Computed values

## adsorbed SiH2I2 on the Ru/Si-terminated (110) surface of CsCl-type RuSi
rev-vdW-DF2 results
zero-point energy change on adsorption: -0.06 eV
net Bader charge on the adsorbate: 0.00 e
work function change on adsorption (one adsorbate per 0.97 nm²): -0.02 eV
highest harmonic wavenumber of the adsorbate: 1747 cm-1

## Ta(CH3O)5 adsorbed on Si-terminated TaSi2(10-12)
rev-vdW-DF2 results
zero-point energy change on adsorption: 0.06 eV
net Bader charge on the adsorbate: -1.44 e
work function change on adsorption (one adsorbate per 2.04 nm²): -1.15 eV
highest harmonic wavenumber of the adsorbate: 3037 cm-1